Computed values

compound, case, theory, magnetic moment within the SiO's atomic spheres (at 6.22 fs) [μB], magnetic moment within the SiO's atomic spheres (at 13.17 fs) [μB], magnetic moment within the SiO's atomic spheres (at 21.6 fs) [μB], magnetic moment within the SiO's atomic spheres (at 32.1 fs) [μB], magnetic moment within the SiO's atomic spheres (at 44.1 fs) [μB], magnetic moment within the SiO's atomic spheres (at 61.56 fs) [μB]
"Si₀.₅Ge₀.₅(100)-(2×1):H, one H per dimer atom, with an added O areal density of 6.5 nm⁻²", "recoil ejection of SiO from the surface, kick along the outward normal to the group SiO as a whole with ligands that it shared with its neighbours, which has 1 Si-Ge, 2 Si-O and 1 O-Si bonds to the surface and whose Si lies 2.45 Å below the highest atom, 1.22 nm² cell at 0 K, one trajectory after a recoil of 17.73 eV", r2SCAN molecular dynamics, 0.00, 0.00, 0.00, 0.00, 0.00, 0.00